LDA predicts that magnesium copper gold germanide (Mg₄Cu₂AuGe) (C2/m, #12) (remark: doubtful: it includes the strain energy of another functional's geometry) has an E_mix (ref. Mg₄Au₃Ge and Mg₄Cu₃Ge, both R-3m) of -13.47 meV/atom.